First-principles data

Q: What does r2SCAN meta-GGA give for O interstitial near the amorphous HfO2/amorphous In2O3 interface (2.9 Å from interface 2 on the a-In2O3 side, q = +1: 1 Hf + 2 In neighbours, q = -2: 4 In neighbours) (remark: one site in one model; one charge is only metastable; the glass itself may hold the carrier; the defect moves or rebonds away from this site; its depth differs with its charge; the same calculation in HSE06 missed its lab check)?
A: The ε(0/-1) − E_VBM, a-In2O3 is 1.76 eV.